{"formula": "O₆TaTi₂", "sg": "P4₂/mnm", "case": "(001) slab, 13.4 Å thin film", "xc": "BLYP", "remark": "doubtful: it includes the strain energy of another functional's geometry", "surface energy [J/m2]": 1.0}
{"formula": "potassium hexafluoroarsenate", "sg": "C2/m", "case": "(001) slab, 12.6 Å thin film", "xc": "DFT (LDA)", "remark": "doubtful: it includes the strain energy of another functional's geometry", "surface energy [J/m2]": 0.1}
{"formula": "Si3CGe2", "sg": "P3m1", "case": "(11-20) surface, 7.3 Å film", "xc": "PET-OMAD-S (machine-learned potential)", "surface energy [J/m2]": 0.8}
{"formula": "F₆RaSr₂", "sg": "I4/mmm", "case": "(100) slab, 6.3 Å thin film", "xc": "r2SCAN+rVV10", "surface energy [J/m2]": 0.7}
{"formula": "MnSbTi", "sg": "P4/nmm", "case": "(001) slab, 12.1 Å thin film", "xc": "r2SCAN+rVV10", "remark": "doubtful: it includes the strain energy of another functional's geometry", "surface energy [J/m2]": 0.8}
{"formula": "AuIn₂Pd", "sg": "Fm-3m", "case": "(110) slab, 4.7 Å thin film", "xc": "TM", "remark": "doubtful: it includes the strain energy of another functional's geometry", "surface energy [J/m2]": 0.9}
{"formula": "Ge₂MoSi₂W", "sg": "P4/mmm", "case": "(110) slab, 4.6 Å thin film", "xc": "DFT-r2SCAN", "surface energy [J/m2]": 2.0}
{"formula": "Al₃InP₃Sb", "sg": "R3m", "case": "(11-20) slab, 4.1 Å thin film", "xc": "PET-OMAD-S (machine-learned potential)", "surface energy [J/m2]": 0.6}
{"formula": "NaPSe₃", "sg": "P-1", "case": "(100) slab, 17.6 Å thin film", "xc": "PBEsol+D3(BJ)", "remark": "doubtful: it includes the strain energy of another functional's geometry", "surface energy [J/m2]": 0.3}
{"formula": "BNTi₂", "sg": "Cmcm", "case": "(100) slab, 6.2 Å thin film", "xc": "DFT (LDA)", "remark": "doubtful: it includes the strain energy of another functional's geometry", "surface energy [J/m2]": 3.4}
{"formula": "CHfNTa", "sg": "R-3m", "case": "(11-20) slab, 6.3 Å thin film", "xc": "DFT-PBEsol", "surface energy [J/m2]": 3.3}
{"formula": "GaRu₅Ti₄", "sg": "P4/mmm", "case": "(110) slab, 4.3 Å thin film", "xc": "HSE12s", "remark": "doubtful: it includes the strain energy of another functional's geometry", "surface energy [J/m2]": 2.9}
{"formula": "AuLaS₂", "sg": "R-3m", "case": "(10-10) slab, 7.7 Å thin film", "xc": "PBEsol+D3(BJ)", "remark": "doubtful: it includes the strain energy of another functional's geometry", "surface energy [J/m2]": 0.8}
{"formula": "rock-salt neptunium antimonide", "case": "(001) slab, 12.2 Å thin film", "xc": "PBEsol+D3(BJ)-ATM", "remark": "doubtful: it includes the strain energy of another functional's geometry", "surface energy [J/m2]": 1.3}
{"formula": "PbCd3S4", "sg": "Cm", "case": "(010) surface, 6.3 Å film", "xc": "DFT (LDA)", "remark": "doubtful: it includes the strain energy of another functional's geometry", "surface energy [J/m2]": 0.4}
{"formula": "Ag₃AuLa₃", "sg": "Imm2", "case": "(010) slab, 9.4 Å thin film", "xc": "HSE03", "remark": "doubtful: it includes the strain energy of another functional's geometry", "surface energy [J/m2]": 0.9}